Computed values

elemental silicon, Cu(i)-Zn(Si) pair, in its lowest form at each charge by r²SCAN (remark: the spin is unsure) -> P_min (q = +1, E_F at VBM), lowest principal value of the elastic dipole tensor P_ij (P > 0 for expansion) 1.1 eV, P_2 (principal elastic dipole components ordered P_1 ≤ P_2 ≤ P_3, positive = expansive), q = +1, E_F = E_VBM 1.1 eV, P_max(q = +1, E_F = E_VBM), largest eigenvalue of the elastic dipole tensor (positive = expansion) 11.0 eV
baddeleyite-type hafnium dioxide, B(Hf) center, in its lowest form at each charge by DD-r²SCAN (remark: the supercell may bias an open shell's anisotropy; not checked against measurements) -> P_min (q = 0), lowest principal value of the elastic dipole tensor P_ij (P > 0 for expansion) -1.8 eV, second-largest principal component of the elastic dipole tensor for charge state 0 (positive if the defect expands the lattice) 2.9 eV, largest principal value of the elastic dipole tensor in charge state 0 (positive for lattice expansion) 4.5 eV
aluminium nitride, Si(Al)-Ge(Al) pair, in its lowest form at each charge by HSE06 (remark: the pair may not be bound; not checked against measurements) -> P_min (q = +2, E_F at VBM), lowest principal value of the elastic dipole tensor P_ij (P > 0 for expansion) -10.4 eV, P_2 (principal elastic dipole components ordered P_1 ≤ P_2 ≤ P_3, positive = expansive), q = +2, E_F = E_VBM -10.3 eV, P_max(q = +2, E_F = E_VBM), largest eigenvalue of the elastic dipole tensor (positive = expansion) 9.3 eV
zinc(II) oxide, C(i) center, in the lowest form on its migration path by HSE06 (remark: a rival form or path lies close; not checked against measurements) -> P_min (q = +2, E_F at VBM), lowest principal value of the elastic dipole tensor P_ij (P > 0 for expansion) 14.9 eV, P_2 (principal elastic dipole components ordered P_1 ≤ P_2 ≤ P_3, positive = expansive), q = +2, E_F = E_VBM 20.4 eV, P_max(q = +2, E_F = E_VBM), largest eigenvalue of the elastic dipole tensor (positive = expansion) 28.7 eV
sapphire (aluminium oxide), V(O)-Mg(Al) pair, in its lowest form at each charge by DD-r²SCAN (remark: not checked against measurements) -> P_min (q = +1, E_F at VBM), lowest principal value of the elastic dipole tensor P_ij (P > 0 for expansion) 4.0 eV, P_2 (principal elastic dipole components ordered P_1 ≤ P_2 ≤ P_3, positive = expansive), q = +1, E_F = E_VBM 8.9 eV, P_max(q = +1, E_F = E_VBM), largest eigenvalue of the elastic dipole tensor (positive = expansion) 14.5 eV
α-quartz silicon dioxide (space group P3_221), Cu(i)-N(O) pair, in its lowest form at each charge by r²SCAN (remark: the supercell may bias an open shell's anisotropy; not checked against measurements) -> P_min (q = +1, E_F at VBM), lowest principal value of the elastic dipole tensor P_ij (P > 0 for expansion) 0.6 eV, P_2 (principal elastic dipole components ordered P_1 ≤ P_2 ≤ P_3, positive = expansive), q = +1, E_F = E_VBM 3.8 eV, P_max(q = +1, E_F = E_VBM), largest eigenvalue of the elastic dipole tensor (positive = expansion) 5.3 eV
beta-Ga2O3 (space group C2/m), In on Ga's site next to a vacancy of Ga, in its lowest form at each charge by HSE06 (remark: the supercell may bias an open shell's anisotropy; not checked against measurements) -> P_min (q = -1, E_F at VBM), lowest principal value of the elastic dipole tensor P_ij (P > 0 for expansion) 0.2 eV, P_2 (principal elastic dipole components ordered P_1 ≤ P_2 ≤ P_3, positive = expansive), q = -1, E_F = E_VBM 6.6 eV, P_max(q = -1, E_F = E_VBM), largest eigenvalue of the elastic dipole tensor (positive = expansion) 14.3 eV
4H-carborundum (space group P6_3mc), B(i) center, in its lowest form at each charge by DD-r²SCAN (remark: not checked against measurements) -> P_min (q = +1, E_F at VBM), lowest principal value of the elastic dipole tensor P_ij (P > 0 for expansion) 0.9 eV, P_2 (principal elastic dipole components ordered P_1 ≤ P_2 ≤ P_3, positive = expansive), q = +1, E_F = E_VBM 0.9 eV, P_max(q = +1, E_F = E_VBM), largest eigenvalue of the elastic dipole tensor (positive = expansion) 9.5 eV
disilicon dinitride oxide (space group Cmc2_1), O(N) center, in its lowest form at each charge by HSE06 (remark: not checked against measurements) -> P_min (q = +1, E_F at VBM), lowest principal value of the elastic dipole tensor P_ij (P > 0 for expansion) -6.6 eV, P_2 (principal elastic dipole components ordered P_1 ≤ P_2 ≤ P_3, positive = expansive), q = +1, E_F = E_VBM -4.7 eV, P_max(q = +1, E_F = E_VBM), largest eigenvalue of the elastic dipole tensor (positive = expansion) -1.9 eV
monoclinic ZrO2 (space group P21/c), N on O's site next to interstitial H, in its lowest form at each charge by DD-r²SCAN (remark: the pair may not be bound; not checked against measurements) -> P_min (q = -2, E_F at VBM), lowest principal value of the elastic dipole tensor P_ij (P > 0 for expansion) -0.1 eV, P_2 (principal elastic dipole components ordered P_1 ≤ P_2 ≤ P_3, positive = expansive), q = -2, E_F = E_VBM 6.0 eV, P_max(q = -2, E_F = E_VBM), largest eigenvalue of the elastic dipole tensor (positive = expansion) 15.4 eV
beta-trisilicon tetranitride (space group P6_3/m), O(i)-V(Si) pair, in its lowest form at each charge by HSE06 (remark: the supercell may bias an open shell's anisotropy; not checked against measurements) -> P_min (q = -3, E_F at VBM), lowest principal value of the elastic dipole tensor P_ij (P > 0 for expansion) 7.3 eV, P_2 (principal elastic dipole components ordered P_1 ≤ P_2 ≤ P_3, positive = expansive), q = -3, E_F = E_VBM 14.0 eV, P_max(q = -3, E_F = E_VBM), largest eigenvalue of the elastic dipole tensor (positive = expansion) 18.4 eV
rutile germanium oxide, Al(Ge) center, in its lowest form at each charge by HSEsol (remark: not checked against measurements) -> P_min (q = -1, E_F at VBM), lowest principal value of the elastic dipole tensor P_ij (P > 0 for expansion) -1.9 eV, P_2 (principal elastic dipole components ordered P_1 ≤ P_2 ≤ P_3, positive = expansive), q = -1, E_F = E_VBM -0.8 eV, P_max(q = -1, E_F = E_VBM), largest eigenvalue of the elastic dipole tensor (positive = expansion) 2.3 eV
wurtzite GaN (space group P63mc), Cu on Ga's site, in its lowest form at each charge by DD-r²SCAN (remark: not checked against measurements) -> P_min (q = -1, E_F at VBM), lowest principal value of the elastic dipole tensor P_ij (P > 0 for expansion) 1.7 eV, P_2 (principal elastic dipole components ordered P_1 ≤ P_2 ≤ P_3, positive = expansive), q = -1, E_F = E_VBM 2.3 eV, P_max(q = -1, E_F = E_VBM), largest eigenvalue of the elastic dipole tensor (positive = expansion) 2.3 eV
wurtzite beryllia, V(Be)-Cu(Be) pair, in the lowest form on its migration path by r²SCAN (remark: a rival form or path lies close; the supercell may bias an open shell's anisotropy; not checked against measurements) -> P_min (q = -2, E_F at VBM), lowest principal value of the elastic dipole tensor P_ij (P > 0 for expansion) 6.8 eV, P_2 (principal elastic dipole components ordered P_1 ≤ P_2 ≤ P_3, positive = expansive), q = -2, E_F = E_VBM 22.6 eV, P_max(q = -2, E_F = E_VBM), largest eigenvalue of the elastic dipole tensor (positive = expansion) 24.7 eV
c-indium sesquioxide, V(In) center, in its lowest form at each charge by HSE06 (remark: the supercell may bias an open shell's anisotropy; not checked against measurements) -> P_min (q = 0), lowest principal value of the elastic dipole tensor P_ij (P > 0 for expansion) -2.2 eV, second-largest principal component of the elastic dipole tensor for charge state 0 (positive if the defect expands the lattice) 5.0 eV, largest principal value of the elastic dipole tensor in charge state 0 (positive for lattice expansion) 7.0 eV
ordered Hf0.5Zr0.5O2 (space group Pc), Rh(Hf) center, an ordered alloy, in its lowest form at each charge by DD-r²SCAN (remark: the supercell may bias an open shell's anisotropy; not checked against measurements) -> P_min (q = 0), lowest principal value of the elastic dipole tensor P_ij (P > 0 for expansion) -5.7 eV, second-largest principal component of the elastic dipole tensor for charge state 0 (positive if the defect expands the lattice) -2.1 eV, largest principal value of the elastic dipole tensor in charge state 0 (positive for lattice expansion) 4.2 eV